Calculated properties

HSE06 run on ilmenite-type ZnTiO3 (R-3) finished: computed band gap = 4.86 eV; vs lab value: band gap = 3.06 eV
DD-RSH-CAM with spin-orbit coupling run on MgZn2Se3 (Cc) finished: computed band gap = 3.44 eV
DD-r²SCANH run on bridgmanite (MgSiO3) finished: computed band gap = 9.97 eV; vs lab value: MgSiO3 (enstatite, Pbca): band gap = 8.8 eV (300 K, normal-incidence specular reflectance)
r²SCAN+rVV10 run on CaMgGeO4 (Pnma) finished: computed band gap = 4.40 eV
HSE06 run on AgAuCl4 (C2/c) finished: computed band gap = 1.72 eV
HSE06 run on KBaBAs2O8 (Cc) finished: computed band gap = 6.14 eV
r2SCAN run on Ti2Mn (I4/mmm) finished: computed band gap = 0.00 eV
an optimally tuned hybrid with spin-orbit coupling run on AgMgGaSe3 (Cm) finished: computed band gap = 1.83 eV
r2SCAN run on VO2(M) finished: computed band gap = 0.00 eV; vs lab value: band gap = 0.7 eV (300 K)
r²SCAN0 run on Li3Ca2SbO6 (C2/m) finished: computed band gap = 6.37 eV
HSE06 run on Cu4FeGe2S7 (C2) finished: computed band gap = 1.85 eV
HSE06 run on LuAlO3 (Pnma) finished: computed band gap = 7.74 eV